Relaxed structures from a DFT study of the gas-phase ligand exchange PtH3F3 + SiH4 → PtH4F2 + SiH3F

They can include metastable forms and fragments. Learned potentials proposed many of the starting structures.

An intermediate (3 F, 7 H, 1 Pt and 1 Si atoms, triplet), relaxed in ωB97X-D3(BJ):
12
pbc="F F F"
Pt -0.183 -1.096 -0.778
F -1.993 -0.611 -0.218
F 1.087 -0.753 0.692
F 0.133 1.214 -0.893
H 0.992 -1.521 -1.697
H -0.744 -1.407 -2.187
H -0.341 -2.588 -0.656
Si 0.516 2.01 0.503
H -1.266 -2.003 2.719
H -0.287 1.433 1.594
H 0.113 3.407 0.22
H 1.973 1.915 0.7
